First-principles data

clean Co(0001), surface Co atom (bonded to 9 Co, and to Cl of the adsorbate; 0.1 Å above the adsorbate-free surface's top heavy atom; one of 4 alike) beside intact adsorbed WCl5, coverage 1.19 per nm² | r2SCAN+rVV10 | shortest bond length Co-Co: 2.43 Å | longest bond length Co-Co: 2.52 Å | bond length Co-Cl (to the adsorbate): 2.43 Å